{"formula": "alpha-quartz SiO2", "sg": "P3221", "xc": "LDA", "energy relative to the C2 structure [meV/atom]": -54.44}